ZrTiTe4 (space group P2/m) by r²SCAN+rVV10 => formation energy -0.9 eV/atom
Hg7In2Se8S2 (space group P-4) by r²SCAN+rVV10 => density 7.40 g/cm³, energy above competing phases 39 meV/atom, cohesive energy 2.36 eV/atom